Calculated properties

| Crystal | Space group | Theory | Result |
|---|---|---|---|
| ordered Mg0.2Zn0.8Te | I-4 | HSE06 | enthalpy of formation -0.70 eV per atom |
| Bi2ScS4Br | C2/m | Boltzmann equation in r2SCAN+rVV10 | relative coherence contribution to the lattice thermal conductivity at 300 K (dispersion-corrected r2SCAN) 8.40 %; κL,max/κL,min at 300 K (r2SCAN, BTE) 4.17; κ_lat along the lowest-conductivity axis (T = 300 K, BTE, r²SCAN) 0.77 W/(m K); mean phonon Γ/ω (r2SCAN+vdW, 300 K) 2.5 %; mean κ_lat at T = 300 K obtained by solving the phonon Boltzmann equation with r2SCAN force constants 1.87 W/(m K) |